crystal  case  theory  remark  result
decomposition of chemisorbed or physisorbed Rh(CH2CHCH2)(CO)2 to surface-bound Rh(CH2CHCH)(CO)2 and H on Al/Rh-terminated RhAl(110)  -  rev-vdW-DF2  this method puts whole depositions too far uphill  surface reaction energy ΔE, each adsorbate in its own cell 0.04 eV
the reaction Co(CH3N(CH3)CH2CHN(CH3)CH3)* → Co* + CH3N(CH3)CH2CHN(CH3)CH3* on Co(0001)  -  rev-vdW-DF2  this method puts whole depositions too far uphill  surface reaction energy ΔE, each adsorbate in its own cell 0.16 eV
*CCN → *C2 + *N over Ir(211)  -  r²SCAN+rVV10//rev-vdW-DF2  not checked against measurements  surface reaction energy ΔE, each adsorbate in its own cell -0.93 eV
Ir–F bond breaking in IrF* to yield Ir* and F* on Si-terminated IrSi(011) (crystal axes b < a < c)  -  rev-vdW-DF2  this method puts whole depositions too far uphill  surface reaction energy ΔE, each adsorbate in its own cell -1.06 eV
Ru(0001) (clean surface)  reaction [C6H4N3]H* + Hf(NMe2)4 → [C6H4N3]Hf(NMe2)3* + HNMe2 (Hf(NMe2)4 = tetrakis(dimethylamido)hafnium) at a full inhibitor layer of benzotriazole (bound by benzotriazole → C6H5N3*; 1.9 per nm²), surface cell area 1.57 nm²  r²SCAN+rVV10  not checked against measurements  ΔE_rxn (separated reactants → adsorbed products) -1.60 eV; reaction energy from the separated reactants to the separated products -1.30 eV
non-crystalline SiO2 with 4.1 surface OH groups per square nanometer  reaction O-H* + Ru(EtCp)(dmpd) → O-Ru(dmpd)* + EtCpH (Ru(EtCp)(dmpd) = (2,4-dimethylpentadienyl)(ethylcyclopentadienyl)ruthenium), surface cell area 1.45 nm²  r²SCAN+rVV10  not checked against measurements; one patch of a glass that a learned potential made; the slab has a lower form  ΔE_rxn (separated reactants → adsorbed products) -0.38 eV; reaction energy from the separated reactants to the separated products 1.13 eV; ΔE_des (gaseous product) 1.51 eV
reaction AlH2(iPr-amd)* → AlH2* + iPr-amd* on Al/Ni-terminated NiAl(110)  iPr-amd: N,N'-diisopropylacetamidinate  rev-vdW-DF2  this method puts whole depositions too far uphill  surface reaction energy ΔE, each adsorbate in its own cell 0.84 eV
*CH2CH(CH2)O → *CH2CHCH2 + *O over Mo(321)  -  optB88-vdW//rev-vdW-DF2  not checked against measurements  surface reaction energy ΔE, each adsorbate in its own cell -1.68 eV
InP(100)-(2×2), ending in P dimers with one H each  etch step *In + *PH2 + HF(g) → *In-F + PH3(g) (HF turning PH2 into PH3; once the site has reacted with 1 HF), 1.39 nm² supercell  rev-vdW-DF2//r²SCAN+rVV10  not checked against measurements; the product is barely a minimum  final-state energy before desorption, relative to the separated reactants -0.02 eV
*CH3C(C)OH → *CH2C(C)OH + *H over Rh(211)  -  rev-vdW-DF2  not checked against measurements  surface reaction energy ΔE, each adsorbate in its own cell -0.32 eV
Al(C2H5)2Br* dissociation into Al(C2H5)Br* and C2H5* on the Al/Sc-terminated Al3Sc(111) surface  -  rev-vdW-DF2  this method puts whole depositions too far uphill  surface reaction energy ΔE, each adsorbate in its own cell -0.09 eV
amorphous MoO3 with 4.1 OH/nm² (model of the native oxide on Mo)  reaction Hf(MeCp)2Me(OMe) → Hf(MeCp)2(OMe)* + Me* (Hf(MeCp)2Me(OMe) = methoxo(methyl)bis(methylcyclopentadienyl)hafnium), surface cell area 1.46 nm²  rev-vdW-DF2//r²SCAN+rVV10  not checked against measurements; one patch of a glass that a learned potential made  ΔE_rxn (separated reactants → adsorbed products) -1.85 eV
clean AlAs(110)  reaction CBr4(g) → CBr3* + Br* (dissociative adsorption; CBr3 goes to the As atom and Br to the Al atom) at two bonded surface atoms (bare Al and bare As), 1.36 nm² cell  ωB97M-V//r²SCAN+rVV10  not checked against measurements  ΔE_rxn from the separated reactants to the product -2.77 eV
amorphous SiCN:H dielectric whose H atomic fraction is 39% (represented by Si36N22C28H54)  reaction Si-N + H2 → Si-H + H-N of one molecule with one Si-N bond, single bond of length 1.79 Å chosen for a low saddle-point energy, nearest neighbours 1 N and 3 C for the attacked Si and 3 Si for the leaving N, angles to the bond at the latter 106° and 115°  r²SCAN on r²SCAN+rVV10 geometries  the same calculation in r2SCAN+rVV10 missed its lab check on reaction energies; the glass is a bond-switching model  ΔE_rxn (vs. free molecule + empty glass, negative = favourable) 0.26 eV
hydrogen-passivated silicon (110) surface outside the reaction site  reaction AlCl3(g) → AlCl2* + Cl* (dissociative adsorption) at two bonded surface atoms (bare Si and bare Si), 1.25 nm² supercell  rev-vdW-DF2//r²SCAN+rVV10  not checked against measurements  ΔE_rxn from the separated reactants to the product -1.96 eV
the reaction PtCl2(CO)2* + Si* → PtCl(CO)2* + SiCl* on Si-terminated PtSi(011) (axes b < a < c)  -  RPBE//rev-vdW-DF2  this method puts whole depositions too far uphill; a pose with a barely broken bond is lower; a bond is so stretched that an adsorbate may be little more than its pieces  surface reaction energy ΔE, each adsorbate in its own cell -1.36 eV
W(110) (clean surface)  reaction EtOH → OEt* + H* (by O-H scission; EtOH = ethanol), surface cell area 1.13 nm²  optB88-vdW//r²SCAN+rVV10  not checked against measurements  ΔE_rxn (separated reactants → adsorbed products) -2.44 eV
4H-SiC(0001), with one H on each top Si atom  etch step (*C)2SiH2 + H(g) → (*C)SiH2• + *CH (H• breaking the Si-C back bond, from the C side; once the site has reacted with 1 H2), 0.98 nm² cell  HSE06-D3(BJ)//r²SCAN+rVV10  not checked against measurements; on the hexagonally stacked one of this polytype's two terraces; other bonds change too  reaction energy ΔEr (product relative to isolated reactants) -0.08 eV
amorphous Si40O70 cell representing SiOₓ at x = 1.75  reaction Si-Si + H2O → Si-OH + H-Si of one molecule with one Si-Si bond, at one 2.35 Å bond picked for a low product and as typical, with the attacked Si bonded to 3 O and 1 Si, and the leaving Si to 3 O and 1 Si at angles of 102°, 103° and 132° to the bond  r²SCAN on r²SCAN+rVV10 geometries  the same calculation in r2SCAN+rVV10 missed its lab check on reaction energies; the glass is a bond-switching model  ΔE_rxn (vs. free molecule + empty glass, negative = favourable) -0.56 eV
clean Si(001)-2×1, with its top layer of Ge  reaction Al (second layer) + Ge (top layer) → Al (top layer) + Ge (second layer) (direct exchange between the top two layers; the two bonded atoms swap places directly, with no adatom or vacancy to help), 2.36 nm² cell  r²SCAN+rVV10  not checked against measurements  energy of the products relative to the reactants -0.37 eV; ΔEr to the product at the lowest-energy site found -0.46 eV
dissociation of adsorbed Ti(C6H6)2 to adsorbed Ti(C6H6) and C6H6 on Si-terminated TiSi(210) (lattice constants b < c < a)  -  optB88-vdW//rev-vdW-DF2  this method puts whole depositions too far uphill  surface reaction energy ΔE, each adsorbate in its own cell -0.79 eV
the reaction Al(CH3CH(CH2)CH3)Cl* → AlCl* + CH3CH(CH2)CH3* on Al-terminated Al3Ta(110)  -  rev-vdW-DF2  this method puts whole depositions too far uphill  surface reaction energy ΔE, each adsorbate in its own cell 0.67 eV
cyclo[CH2CH2CHCHCH]* dissociation to CpH* and H* over N/Ti-terminated TiN(100)  -  r²SCAN+rVV10//rev-vdW-DF2  not checked against measurements  surface reaction energy ΔE, each adsorbate in its own cell 0.97 eV
dissociation of adsorbed HCO into adsorbed CH and O on Ni/Si-terminated NiSi(010) (b < a < c setting)  -  RPBE//rev-vdW-DF2  not checked against measurements  surface reaction energy ΔE, each adsorbate in its own cell -1.07 eV
amorphous Al2O3 with 7.2 OH per nm²  reaction O-H* + Mo(NtBu)2(NMe2)2 → O-Mo(NtBu)2(NMe2)* + HNMe2 (Mo(NtBu)2(NMe2)2 = bis(tert-butylimido)bis(dimethylamido)molybdenum), 2.22 nm² cell  rev-vdW-DF2//r²SCAN+rVV10  not checked against measurements; one patch of a glass that a learned potential made; the path is probably at a poor site; the slab has a lower form  ΔE_rxn (separated reactants → adsorbed products) -1.13 eV; reaction energy from the separated reactants to the separated products -0.03 eV; ΔE_des (gaseous product) 1.09 eV
the reaction AlH(dmap)* → Al(dmap)* + H* on Cu(111)  dmap: 1-dimethylamino-2-propoxide  r²SCAN+rVV10//rev-vdW-DF2  this method puts whole depositions too far uphill  surface reaction energy ΔE, each adsorbate in its own cell -0.15 eV
Al(C2H5)* + H* → Al* + C2H6* on Al/Ir-terminated IrAl(110)  -  optB88-vdW//rev-vdW-DF2  this method puts whole depositions too far uphill  surface reaction energy ΔE, each adsorbate in its own cell 0.74 eV
non-crystalline Ta2O5 with 4.7 surface OH groups per square nanometer  reaction O-H* + MoO2Cl2 → O-MoO2Cl* + HCl at a full inhibitor layer of butanethiol (bound by BuSH + OH* → C4H9S* + H2O; 3.1 per nm²), less one molecule per cell,, surface cell area 1.27 nm²  HSE06-D3(BJ)//r²SCAN+rVV10  not checked against measurements; one patch of a glass that a learned potential made; the slab has a lower form  ΔE_rxn (separated reactants → adsorbed products) -0.80 eV
CH3C(CH2)CH3* → CH3C(CH2)CH2* + H* on the Al-terminated θ-CuAl2(001) surface  -  optB88-vdW//rev-vdW-DF2  not checked against measurements  surface reaction energy ΔE, each adsorbate in its own cell 0.07 eV
H/Ge(110)  reaction BH3(g) + H* → BH2* + H2(g) (exchange with a surface group; the two bonds swap partners) at a surface Ge atom, 1.36 nm² supercell  HSE06-D3(BJ)//r²SCAN+rVV10  not checked against measurements  reaction energy from separated reactants to separated products -0.06 eV
CHC(ads) → C2(ads) + H(ads) on Ni-terminated δ-Ni2Si(100) (axes b < a < c)  -  RPBE//rev-vdW-DF2  not checked against measurements  surface reaction energy ΔE, each adsorbate in its own cell 0.39 eV
H atom transfer from adsorbed CH2CH to the Si-terminated NbSi2(10-12) surface, leaving C2H2*  -  RPBE//rev-vdW-DF2  not checked against measurements  surface reaction energy ΔE, each adsorbate in its own cell -0.02 eV